Within HSE06, nitrogen vacancy (V_N) in the vicinity of the SiO2/GaN(1-100) interface (3.3-Å depth into GaN relative to interface 1, bonded to 4 Ga atoms) (remark: one site in one model; this method missed its lab check) is found to have an isotropic HFCC (69Ga) of the atom with the largest spin population, charge state 0 of 2522.6 MHz.